tetragonal LaAu2Al2 (P4/nmm) was studied in DFT-r2SCAN, where its reflectance (450 nm) equals 51 %, its reflectance (550 nm) equals 52 %, its reflectance (633 nm) equals 52 % and its reflectance (650 nm) equals 55 %.

Ag8Ga6Sn (R-3) was studied in DFT-r2SCAN, where its reflectance (450 nm) equals 77 %, its reflectance (550 nm) equals 79 %, its reflectance (633 nm) equals 80 % and its reflectance (650 nm) equals 80 %.

Within DFT-r2SCAN, tetragonal ZrTi2Zn (P4/mmm) is found to have a reflectance (450 nm) of 54 %, a reflectance (550 nm) of 56 %, a reflectance (633 nm) of 58 % and a reflectance (650 nm) of 58 %.

Within DFT-r2SCAN, tetragonal Zr2CoAu (P4/mmm) is found to have a reflectance (450 nm) of 40 %, a reflectance (550 nm) of 45 %, a reflectance (633 nm) of 49 % and a reflectance (650 nm) of 50 %.

Within r2SCAN+rVV10, tetragonal SrLa2GaN (P4/mmm) is found to have a reflectance (450 nm) of 45 %, a reflectance (550 nm) of 48 %, a reflectance (633 nm) of 51 % and a reflectance (650 nm) of 51 %.

Within DFT-r2SCAN, orthorhombic Sc2Ni4Zn5 (Fmmm) is found to have a reflectance (450 nm) of 54 %, a reflectance (550 nm) of 51 %, a reflectance (633 nm) of 51 % and a reflectance (650 nm) of 51 %.

tetragonal TiTaFe2 (P4/mmm) was studied in DFT-r2SCAN, where its reflectance (450 nm) equals 52 %, its reflectance (550 nm) equals 52 %, its reflectance (633 nm) equals 55 % and its reflectance (650 nm) equals 55 %.

Within DFT-r2SCAN, monoclinic Sr3Ga2Sn4 (C2/m) is found to have a reflectance (450 nm) of 57 %, a reflectance (550 nm) of 52 %, a reflectance (633 nm) of 52 % and a reflectance (650 nm) of 52 %.

Within DFT-r2SCAN, Y3Ni4 (Cmcm) is found to have a reflectance (450 nm) of 54 %, a reflectance (550 nm) of 57 %, a reflectance (633 nm) of 58 % and a reflectance (650 nm) of 58 %.

Within DFT-r2SCAN, orthorhombic TiNiAs2 (Pnma) is found to have a reflectance (450 nm) of 47 %, a reflectance (550 nm) of 48 %, a reflectance (633 nm) of 49 % and a reflectance (650 nm) of 49 %.

Within DFT-r2SCAN, orthorhombic Sc2Rh5Sn (Pbam) is found to have a reflectance (450 nm) of 56 %, a reflectance (550 nm) of 56 %, a reflectance (633 nm) of 54 % and a reflectance (650 nm) of 53 %.

Within DFT-r2SCAN, YAg8 (I4/mmm) is found to have a reflectance (450 nm) of 55 %, a reflectance (550 nm) of 75 %, a reflectance (633 nm) of 80 % and a reflectance (650 nm) of 80 %.

Within DFT-r2SCAN, orthorhombic Zr2Cu2Al (Cmmm) is found to have a reflectance (450 nm) of 51 %, a reflectance (550 nm) of 54 %, a reflectance (633 nm) of 55 % and a reflectance (650 nm) of 56 %.

tetragonal Pd9PtSb2 (P4/mmm) was studied in DFT-r2SCAN, where its reflectance (450 nm) equals 62 %, its reflectance (550 nm) equals 65 %, its reflectance (633 nm) equals 63 % and its reflectance (650 nm) equals 64 %.

Within DFT-r2SCAN, orthorhombic Ti3CuC (Cmcm) is found to have a reflectance (450 nm) of 40 %, a reflectance (550 nm) of 44 %, a reflectance (633 nm) of 50 % and a reflectance (650 nm) of 52 %.

tetragonal AgGa5Sn (P4/mmm) was studied in DFT-r2SCAN, where its reflectance (450 nm) equals 84 %, its reflectance (550 nm) equals 84 %, its reflectance (633 nm) equals 84 % and its reflectance (650 nm) equals 85 %.

orthorhombic La3SnO (Cmmm) was studied in r2SCAN+rVV10, where its reflectance (450 nm) equals 46 %, its reflectance (550 nm) equals 50 %, its reflectance (633 nm) equals 51 % and its reflectance (650 nm) equals 51 %.

pyrite-type NiAs2 (Pa-3) was studied in DFT-r2SCAN, where its reflectance (450 nm) equals 61 %, its reflectance (550 nm) equals 61 %, its reflectance (633 nm) equals 60 % and its reflectance (650 nm) equals 60 %.

tetragonal Y3Ru2Tl (P4/mmm) was studied in DFT-r2SCAN, where its reflectance (450 nm) equals 46 %, its reflectance (550 nm) equals 44 %, its reflectance (633 nm) equals 52 % and its reflectance (650 nm) equals 54 %.

MnAl (I41/amd) was studied in DFT-r2SCAN, where its reflectance (450 nm) equals 49 %, its reflectance (550 nm) equals 51 %, its reflectance (633 nm) equals 55 % and its reflectance (650 nm) equals 56 %.

Ni2Cu5Zn2 (Cm) was studied in DFT-r2SCAN, where its reflectance (450 nm) equals 60 %, its reflectance (550 nm) equals 65 %, its reflectance (633 nm) equals 67 % and its reflectance (650 nm) equals 68 %.

Within r2SCAN+rVV10, monoclinic PtRhS4 (C2/m) is found to have a reflectance (450 nm) of 47 %, a reflectance (550 nm) of 43 %, a reflectance (633 nm) of 41 % and a reflectance (650 nm) of 40 %.

Zr6RuGe2 (P-62m) was studied in DFT-r2SCAN, where its reflectance (450 nm) equals 50 %, its reflectance (550 nm) equals 52 %, its reflectance (633 nm) equals 53 % and its reflectance (650 nm) equals 55 %.

Sc3SiC (Pm-3m) was studied in DFT-r2SCAN, where its reflectance (450 nm) equals 41 %, its reflectance (550 nm) equals 44 %, its reflectance (633 nm) equals 45 % and its reflectance (650 nm) equals 45 %.